{"compound": "MoC", "space_group": "P3m1", "method": "r²SCAN", "remark": "doubtful: the average over energy may be far from the value at the Fermi level itself, and can even change the other way", "electronic density of states near the Fermi level (within about 0.4 eV) [states/eV per atom]": 0.406}
{"compound": "KNaSeO4", "space_group": "P-3m1", "method": "optB88-vdW", "conduction-band effective mass [m0]": 0.55}
{"compound": "Pd2GeSi", "space_group": "P21", "system": "(100) biaxial strain, ε_∥ = +3%, ε_⊥ = 0", "method": "GGA-PBEsol", "remark": "doubtful", "E_strained − E_unstrained [meV/atom]": 21.64}
{"compound": "SnGeO4", "space_group": "I-4m2", "system": "+1.2% axial strain in the [001] direction", "method": "rigid-ion Morse (force field)", "volume [Å^3/atom]": 12}